Calculated properties

With SCAN, we obtain for HfNbNiSi3 (Amm2) a DOS near EF (about ±0.2 eV) of 0.467 states/eV per atom.
With DFT-LDA, we obtain for InAl2PAs2 (I-4m2) an incompressibility of 75 GPa.